- Ni2Zn3Si (space group Fd-3m): r2SCAN room-temperature resistivity 14.0 μΩ-cm
- SrPtIn6 intermetallic (space group P4/mmm, tetragonal): PBEsol + SOC room-temperature resistivity 20.0 μΩ-cm
- scandium digermanide (space group Cmcm, orthorhombic): r2SCAN room-temperature resistivity 19.0 μΩ-cm
- trigonal barium disilicide: r2SCAN room-temperature resistivity 32.0 μΩ-cm